Computed values

## tetragonal CdHf2Mo in P4/mmm
revTPSS results
formation enthalpy: -0.13 eV/atom

## Ruddlesden–Popper Cd2F7K3 in I4/mmm
TM results
remark: doubtful: it includes the strain energy of another functional's geometry
formation enthalpy: -2.55 eV/atom

## orthorhombic B2FeTa in Pnma
PBEsol results
cell volume per atom: 9.4 Å³ per atom

## monoclinic AlGaInS3 in Cm
rev-vdW-DF2 results
computed bandgap: 1.42 eV